Computed values

Calculations on dibarium silicide in Pnma with r2SCAN+rVV10 yield a volume per atom of 38 Å3/atom.
With r2SCAN, we obtain for K2LiCuH6 in Fm-3m a formation energy per atom of -0.1 eV per atom.
With r2SCAN, we obtain for Ba2Be3O5 in P321 a volume per atom of 14 Å3/atom.
Calculations on ZrNbTe2I2 in Imm2 with HSE06 yield a calculated bandgap of 1.1 eV.
Calculations on YCdSbTe in P3m1 with HSE06 yield a volume per atom of 33 Å3/atom.
With r2SCAN+rVV10, we obtain for Cs2Cu3SnF12 in R-3m a volume per atom of 16 Å3/atom.
With r2SCAN+U, we obtain for VO2F in P32 a formation energy per atom of -2.5 eV per atom.
With r2SCAN, we obtain for ScAlSi in Pnma a bulk modulus of 102 GPa.
With r2SCAN, we obtain for Li2Fe11Pd3N4 in Pmmm a maximum atomic magnetic moment μ_max of 3.04 μB, a magnetisation μ0M of 1.64 T, a Fermi-level spin polarization magnitude of 61 % and a lowest energy among non-FM spin configurations, referenced to FM of 44.5 meV per magnetic atom.
Calculations on SbBO3 in Pna21 (compare: mixture) with PBEsol against the same mixture yield a PBEsol decomposition energy ΔE_decomp (compound minus competing-phase mixture) of 58 meV atom⁻¹.
With r2SCANh, we obtain for BeTiN2 in P63mc a formation energy per atom of -1.5 eV per atom.
With r2SCAN+rVV10, we obtain for CsOsTeO6 in P4122 a formation energy per atom of -1.4 eV per atom.